Computed values

Within r2SCAN, Rh-substituting Ti at the [001] symmetric tilt Σ5 (310) grain boundary in CsCl-type RhAl (solute on the Rh site 1.3 Å away from the interface plane, boundary area of 0.84 nm² per solute atom) (remark: not checked against measurements) is found to have a segregation energy from a substitutional site in bulk RhAl (negative if bound) of -1.35 eV.